## TiGdSbO₆ (No. 149)
r2SCAN+U results
remark: without LO-TO splitting
highest phonon wavenumber at q = 0 (without LO–TO splitting): 687 cm⁻¹

## Zr₃N₂ (No. 71)
r2SCAN meta-GGA results
theoretical bandgap: 0.00 eV

## Y₃Te₂S₂ (No. 12)
Ziman's formula (on r2SCAN's electron-phonon coupling, with PBEsol's spin-orbit correction) results
(1/ρ)(dρ/dT) of the phonon-limited resistivity at 300 K in r2SCAN with any SOC correction: 0.362 % per K

## Sb₄S₅ (No. 4)
a fit to the RPA's screening (on r2SCAN's bands) results
range-separation parameter of the model dielectric function: 1.18 Å⁻¹

## TaTe₂ (No. 194)
DFT-LDA results
bulk modulus B0: 44 GPa

## Ti₃Mg₄O₁₀ (No. 61), (001) facet
r2SCAN meta-GGA results
surface energy γ: 1.17 J/m^2

## V₂F₇ (No. 74)
r2SCAN with the gap of HSE06, with independent particles results
365 nm k value of the film: 0.22
real part of the film's complex refractive index at 365 nm: 1.49

## CdHg₂Te₂S (No. 44)
HSE06 hybrid DFT results
theoretical bandgap: 0.34 eV

## HgSO₄ (No. 31)
r2SCANh results
net spin moment: 0.00 μB per atom

## PdMnO₄ (No. 109)
r2SCAN meta-GGA results
theoretical density: 6.32 g cm⁻³
decomposition energy (negative if stable): 29 meV/atom
cohesive energy (E_coh): 4.31 eV/atom

## ZnBaO₂ (No. 152), (01-12) facet
r2SCAN meta-GGA results
valence band maximum below the vacuum level: 4.48 eV

## InCu₄Ca (No. 216)
r2SCAN meta-GGA results
theoretical density: 7.32 g cm⁻³
decomposition energy (negative if stable): 22 meV/atom
cohesive energy (E_coh): 3.53 eV/atom
total DOS at the Fermi energy: 0.45 per eV per atom

## In₂CuPS₂ (No. 119)
HSE06 hybrid DFT results
theoretical minimum direct band gap: 0.91 eV
theoretical electronic band gap Eg with SOC included: 0.91 eV

## HgBeGe₂As₄ (No. 82)
r2SCAN meta-GGA results
κL along the highest-κ direction at 300 K (r2SCAN, BTE): 6.92 W/(m·K)

## strontianite (SrCO3) (Pnma)
phonons at Γ and the response to a field (r2SCAN) results
DC dielectric constant specified in the AMSET settings: 7.1
effective phonon energy for polar optical scattering: 42 meV

## Er3Fe5O12 (Ia-3d)
r2SCAN with the gap of HSE06, with independent particles results
193 nm k value of the film: 0.76
real part of the film's complex refractive index at 193 nm: 2.11

## AlLa₃Te₆ (No. 36)
derived from AMSET without the carriers' screening of phonons (r2SCAN's bands fitted to HSE06's, with spin-orbit coupling), and from the phonons' Boltzmann equation (r2SCAN+rVV10) results
maximum n-type thermoelectric figure of merit at 900 K (κL scaled from 300 K): 0.632

## Ag2CdGeS4 (Pna21)
r2SCAN meta-GGA results
modulus of rigidity (G): 16 GPa
Young modulus: 43 GPa

## As₄Se₅ (No. 4)
r2SCAN meta-GGA results
atomic volume: 31.2 Å3/atom

## Fe₃Ta₂Ge (No. 194), (11-20) facet
r2SCAN meta-GGA results
surface energy γ: 2.43 J/m^2

## Sc₄C₂As (No. 63)
DFT (PBEsol) results
modulus of rigidity (G): 76 GPa
Young modulus: 189 GPa

## Ni2GaS3 (Cc), (010) surface, no spin
DFT (PBEsol) results
surface energy γ: 0.56 J/m^2

## ThSb₂ (No. 129)
r2SCAN meta-GGA results
ħω_p (r²SCAN): 4.46 eV
line resistivity at 8 nm linewidth and 300 K (square cross-section, r2SCAN): 42.4 uOhm cm
electrical resistivity due to phonon scattering at 77 K, calculated with Ziman's formula and the r2SCAN functional: 4.54 uOhm cm
Drude relaxation time at 300 K (r2SCAN): 10.8 fs
phonon-limited (1/ρ)(dρ/dT) at T = 300 K from r2SCAN: 0.346 % per K
ratio of the largest to the smallest principal resistivity: 2.39

## OsSc₂Li (No. 225)
r2SCAN meta-GGA results
theoretical density: 6.91 g cm⁻³
decomposition energy (negative if stable): 5 meV/atom
cohesive energy (E_coh): 4.74 eV/atom
total DOS at the Fermi energy: 0.72 per eV per atom